Calculated properties

GGA-PBE predicts that W6CoIr in Pm-3 has a magnetization M of 0.13 μB per atom.

PBE+D3(BJ) predicts that a free-standing 2D crystal of ZrSeTe in P3m1 (5 layers) has a cleavage energy Ecl of 0.52 J/m^2.

PET-MAD-S 1.6 (machine-learned potential) gives the point defect V_Ge× in Si4C3Ge in P-43m (64-atom cell, from the pure elements) a defect formation enthalpy ΔHf of 1.40 eV.

GGA-PBE gives a LuF3(10-10) slab in P-3m1 (10.1 Å film) an electron affinity (EA) of 2.16 eV.

rev-vdW-DF2 gives a neutral S vacancy (site 1 of 3) in Sn2S3Te in P3m1 (24-atom cell) an average DOS within approximately ±0.4 eV of the Fermi level of 0.283 states/eV per atom.

r²SCAN predicts that the point defect F_O (next to 2 Zr) in ordered Hf0.5Zr0.5O2 in P-4m2 (25% F) (remark: doubtful) has a total spin moment ms of the cell of 1 μB.

GGA-PBEsol predicts that a Pd(001) slab (11.6 Å film) has a mean NN distance of 2.729 Å, a film thickness measured between the outermost atomic centers of 9.626 Å and a separation of the closest pair of atoms of 2.724 Å.

GGA-PBEsol gives NiRu in P4/mmm a volumetric mass density of 11.14 g/cm3, a mean NN distance of 2.563 Å, an average distance between Ni and its 12 nearest neighbours of 2.563 Å and an average distance between Ru and its 12 nearest neighbours of 2.563 Å.